Calculated properties

crystal, space group, method, theoretical least direct gap with spin-orbit coupling [eV]
BiSn2Cl7, C2/c, r²SCAN+rVV10, 2.46
Ta₂NiRuSn₂, "I4̄2d, #122", r²SCAN, 0.70
KTlTeO₃, "P3̄, #147", r²SCAN, 2.98
Pb₂BiF₁₁, "Ibam, #72", r²SCAN, 2.29
C₃₂H₁₆GeI₄N₈, "P1̄, #2", r²SCAN+rVV10, 1.15
PtTi₃S₈, "R3̄m, #166", r²SCAN+rVV10, 0.25
BaSr₂SnSe₄, "Imma, #74", r²SCAN+rVV10, 2.09
TlBBr3, P21/c, r²SCAN+rVV10, 3.34